Calculated properties

formula; symmetry; case; theory; remark; result
C2GaTi3 MAX phase; -; -; DFT-LDA; -; volume 12 A^3/atom
Co2ScZr3(111) surface; Fd-3m; -; r²SCAN; -; H2 adsorption energy ΔE_ads in the molecular state from r2SCAN -0.30 eV
hexagonal GeSb2Te4; R-3m; -; r2SCAN+D4; -; "modulus of rigidity (G) 23 GPa; Young's modulus 54 GPa"
bixbyite In2O3; Ia-3; -; a fit to the RPA's screening (on r2SCAN's bands); -; screening wavenumber 1.37 Å⁻¹
NbO4Sr2; I4/mmm; neutral vacant oxygen site; r²SCAN; -; vacancy-induced change in total magnetic moment 0.23 μB
Ge2Mg2Ni(31-1) surface; C2/m; no spin; r²SCAN; -; electron work function 4.0 eV
C2H6N4S2; C2/c; -; G0W0 with the Bethe-Salpeter equation (from r2SCAN); estimated for the indirect exciton, with the direct one at 4.28 eV; calculated E_g^opt (G0W0+BSE) 4.13 eV
Ta2W2O11; R-3m; -; DD-r2SCANH with spin-orbit coupling; -; calculated E_gap 5.2 eV